Compound & Case & Functional & Remark & Harmonic wavenumber (intensity-weighted mean) [cm-1] \\
\hline
α-cristobalite SiO2(101) surface with 4.9 single silanol groups per nm² & band of the Si-O stretch of OH bonded to Si (mixed with the motion of the slab's own bonds; 3 modes per cell) at the reacting site after the step O-H* + HfI4 → O-HfI3* + HI, 1.6 nm² cell & DFT (PBEsol) & such values missed their lab check in r2SCAN+rVV10; the product may have lower forms & 954 \\